First-principles data

[PBEsol] Zn2Cd3S3Se2 (space group R3m): ΔH_f = -0.61 eV/atom
[PBEsol] Zr-Ga-Al compound ZrGaAl2 (space group P4/mmm): ΔH_f = -0.49 eV/atom
[HSE06] Be2ZnCd5S8 (space group C2): ΔH_f = -0.84 eV/atom
[HSE06] VAu3 (space group Pm-3m): ΔH_f = -0.14 eV/atom
[PET-OMat-S (machine-learned potential)] titanium molybdenum nitride (Ti2Mo2N3) (space group I4/mmm): ΔH_f = -1.07 eV/atom
[LDA] Sc2Co9Ga (space group P4/mmm) (remark: doubtful): ΔH_f = -0.11 eV/atom
[PET-OMat-S (machine-learned potential)] Ti-Al-Ir compound Ti2Al3Ir3 (space group R-3m): ΔH_f = -0.68 eV/atom
[HSE06] Ca3InNSb2 (space group Immm) (remark: doubtful: it includes the strain energy of another functional's geometry): ΔH_f = -0.85 eV/atom